At the PBEsol level, Ni2 cluster adsorbed on clean RuO2(110) (most stable horizontal arrangement) (remark: the slab's magnetism may be an artefact) shows a minimum Ni–Ni distance within the cluster of 2.53 Å, a shortest distance to a surface O atom of 1.88 Å, a Σq_Bader over the cluster atoms of 1.08 e, a Hirshfeld net spin population N↑ − N↓ of the cluster of 1.4 μB and a cluster–substrate binding energy excluding the relaxation of the detached cluster (positive = bound) of 5.66 eV.
At the r²SCAN+rVV10 level, a supported Ni5 cluster on low-cristobalite SiO2(101) covered with OSiMe3 at 2.4 groups/nm² and OH at 2.4 groups/nm² (lowest-energy 3D or upright configuration) (remark: may include a change of the surface itself; an atom lies within the surface) shows a minimum Ni–Ni distance within the cluster of 2.20 Å, a shortest distance to a surface H atom of 1.82 Å, a Σq_Bader over the cluster atoms of 0.20 e, a Hirshfeld net spin population N↑ − N↓ of the cluster of 4.0 μB and a cluster–substrate binding energy excluding the relaxation of the detached cluster (positive = bound) of 2.54 eV.